Calculated properties

r2SCAN+U run on Na2CeCrF8 (P-1) (remark: has imaginary modes; without LO-TO splitting) finished: top zone-centre optical mode = 551 cm-1